DFT results

[HSE] Cd4Zn3S7 (cadmium zinc sulfide) (Imm2, No. 44): lattice constant a = 4.002 angstrom, unit-cell parameter b = 4.002 angstrom, c = 40.19 angstrom